First-principles data

According to r2SCAN meta-GGA, LiIrS2 (space group No. 62) has a ρ of 7.24 g cm⁻³, an E_hull (compound itself excluded from the hull) of 48 meV per atom and an energy of cohesion of 4.49 eV atom⁻¹.

According to r2SCAN meta-GGA, WRuP (space group No. 62) has a √⟨v_F²⟩ of 2.81 10⁵ m/s.

According to anisotropic Eliashberg theory in r2SCAN, Ti4Tc (space group No. 63) has a Tc (anisotropic Eliashberg, r2SCAN) of 4.9 K.

At the r2SCAN meta-GGA level, BeGa2O4 (space group No. 122) shows an atomic volume of 10 Å^3/atom.